First-principles data

Sc2AsS (110) in P4/nmm by r²SCAN -> work function 3.31 eV
LaPtIn2 in Cmcm, (170) surface by r²SCAN -> work function 3.31 eV